Simulation summary

When ordered Cd0.6Zn0.4Te (Cm, monoclinic) is calculated with PET-OMAD-S (machine-learned potential), the B0 is 43 GPa.
We ran OFR2 on Ta3Ni4 (I4/mmm, tetragonal) and found that its DOS near EF (about ±0.2 eV) is 0.501 states/eV per atom.
We ran DFT (r2SCAN) on A15 trimolybdenum silicide (biaxial ε∥ = +3%, (001) plane) (remark: doubtful: two programs disagree under PBEsol) and found that its k (589 nm) is 3.713.
We ran HSE06+D3(BJ) on Mo2Re2S5TeSe2 (Pm, monoclinic) ([100] axis strained by +1.5%, remaining dimensions unchanged) and found that its DOS near EF (about ±0.4 eV) is 0.310 states/eV per atom, its energy relative to the unstrained structure is 1.983 meV per atom and its uniaxial normal stress (compression negative) is 2.371 GPa.
When BeCu3S4 (P-43m) is calculated with AM05, the volume is 16.2 Å3/atom.
We ran PBEsol+D3(BJ) on InGa7Se7S (P3m1, trigonal) (biaxial ε∥ = +3%, (0001) plane) (remark: doubtful: the gap is so narrow that the bands may be inverted) and found that its hole effective mass (harmonic mean over directions) is 0.143 mₑ.
In experiments on Zn3N2 (cubic, Ia-3), the density is 6.222 g/cm³. When zinc nitride (P63/mmc, hexagonal) is calculated with DFT-PBEsol, the density is 6.424 g/cc, the mean nearest-neighbour distance is 2.017 Å, the a is 3.362 Å, the cell length c is 11.84 Å and the average distance from the Zn site to the atoms in its nearest-neighbour shell is 2.073 Å.
We ran DFT-PBEsol on CaCr7O12 (Im-3) and found that its density is 5.109 g/cc, its mean nearest-neighbour distance is 1.959 Å, its a is 7.290 Å and its average distance from the Cr site to the atoms in its nearest-neighbour shell is 1.932 Å.
When AlB2-type TaB2 (P6/mmm) (+2.4% uniaxial strain along [11-20]) is calculated with DFT (r2SCAN), the lowest optical-branch frequency at the BZ center (negative for an imaginary mode) is 369.9 cm^-1.
We ran B1WC on C8H6Se2 (P21/c, monoclinic) (3 GPa) and found that its calculated min. direct gap is 3.367 eV.
We ran SevenNet-0 (machine-learned potential) on TiNi3Ge2 (P63/mmc, hexagonal) (ε_[0001] = -2.4%, uniaxial) and found that its volume is 12.8 Å3/atom.
When GaAl3P2As2 (Amm2, orthorhombic) (-2.4% (010) biaxial strain, out-of-plane dimension fixed) is calculated with DFT-PBEsol, the energy relative to the unstrained structure is 15.47 meV per atom and the mean in-plane stress σ∥ (positive = tensile) is -5.023 GPa.